amorphous InGaZnO4 (cooled at 270 K/ps), 18 O atoms (those within 4 Å of the defect) at an O vacancy holding two H (charge 0; as two H on metals; the missing O was bonded to 3 Zn; nearest metals Zn at 1.6 Å, Zn at 2.1 Å, Zn at 2.3 Å, Zn at 3.1 Å and In at 3.7 Å) | r2SCAN (remark: not checked against measurements; a learned potential made the glass) | mean O 1s ΔBE (initial state, same atoms, defective minus defect-free) 0.02 eV
In2O3 (amorphous), 15 non-hydroxyl O atoms (those within 4 Å of the defect) at an O vacancy holding two H (charge +2; as one H on metal and a hydroxyl; the missing O was bonded to 4 In; nearest metals In at 2.0 Å, In at 2.1 Å, In at 2.7 Å, In at 2.8 Å and In at 3.8 Å) | r2SCAN (remark: not checked against measurements; a learned potential made the glass; without the cell's charged background, about 0.2 eV higher per unit of positive charge) | mean O 1s ΔBE (initial state, same atoms, defective minus defect-free) 0.18 eV
amorphous phase of In-Ga-Zn-O with 10:1:1 cation stoichiometry, 11 O atoms (those within 4 Å of the defect) at an O vacancy (charge 0; the missing O was bonded to 4 In; nearest metals In at 2.0 Å, In at 2.0 Å, In at 2.5 Å, In at 3.0 Å and Zn at 3.4 Å) | r2SCAN (remark: not checked against measurements; a learned potential made the glass; it may ionize in a larger cell) | mean O 1s ΔBE (initial state, same atoms, defective minus defect-free) 0.07 eV
amorphous In-Ga-Zn oxide (In:Ga:Zn = 1:3:6), 13 O atoms (those within 4 Å of the defect) at an O vacancy (charge 0; the missing O was bonded to 1 Ga and 2 Zn; nearest metals Zn at 1.6 Å, Ga at 1.6 Å, Zn at 2.2 Å, Zn at 2.6 Å and Ga at 3.3 Å) | r2SCAN (remark: not checked against measurements; a learned potential made the glass) | mean O 1s ΔBE (initial state, same atoms, defective minus defect-free) 0.00 eV